First-principles data

r2SCAN predicts that Ca2MgPd3 (R-3m) has an energy of formation of -0.69 eV per atom.

isotropic Eliashberg theory in r2SCAN gives rhombohedral TiV3C4 (R-3m) (spin-orbit: if heavy) a superconducting temperature by isotropic Eliashberg theory of 15.2 K.

r2SCAN with spin-orbit coupling, by independent particles and with the shift to HSE06's gap, where absorption reaches 1 per μm gives trigonal ZnGa4Se5 (P-3m1) (gap: HSE06, wavelength: 589, thickness: 500) a photon energy at which absorption reaches 1 per μm with spin-orbit coupling of 1.86 eV.

r2SCAN gives tetragonal Cu2BeTiSe4 (P-42m) a bulk modulus of 39 GPa.

r2SCAN predicts that monoclinic LuB3O6 (Cc) has a lowest optical vibration at Γ of 65 cm⁻¹.

r2SCAN gives tetragonal Ba3RuOH6 (P4/mbm) an energy of formation of -0.65 eV per atom.

r2SCAN gives cubic Ti3Ni2Ga (Fd-3m) a net moment of 0.26 μB per atom.

HSE06 gives CdI2-type SiS2 (P-3m1) a theoretical least direct gap of 2.86 eV.